Calculated properties

crystal  space group  case  theory  lowest optical phonon at the zone centre (negative if imaginary) [cm⁻¹]
1T-TiSe2  P-3m1  -0.8% biaxial strain in the (0001) plane  PBE+D3(BJ)  140.5
hexagonal VTiC2 (vanadium titanium carbide)  P-6m2  -  GGA-PBEsol  324.7